Computed values

Q: What does r2SCAN meta-GGA give for diffusion of interstitial helium in θ-aluminum(III) oxide (C2/m) (path: the lowest for long-range travel along one line, charge 0) (remark: not checked against measurements)?
A: The migration barrier at a hydrostatic volumetric strain of -1.5% is 0.897 eV, the migration barrier at a hydrostatic volumetric strain of +1.5% is 0.807 eV, the E$_m$ at +2% biaxial (001) in-plane strain is 0.727 eV, the migration energy at -1% strain under uniaxial stress along [100] is 0.870 eV and the migration energy at +1% strain under uniaxial stress along [100] is 0.828 eV.

Q: What does r2SCAN meta-GGA give for Ga migration by the interstitial mechanism in alpha-quartz GeO2 (P3121) (path: the lowest for long-range travel along one line, charge +3) (remark: a rival form or path lies close; not checked against measurements)?
A: The migration barrier at a hydrostatic volumetric strain of -1.5% is 0.372 eV, the migration barrier at a hydrostatic volumetric strain of +1.5% is 0.381 eV, the E$_m$ at -2% biaxial (001) in-plane strain is 0.381 eV, the E$_m$ at +2% biaxial (001) in-plane strain is 0.365 eV, the migration energy at -1% strain under uniaxial stress along [100], most favorable orientation is 0.359 eV and the migration energy at +1% strain under uniaxial stress along [100], most favorable orientation is 0.365 eV.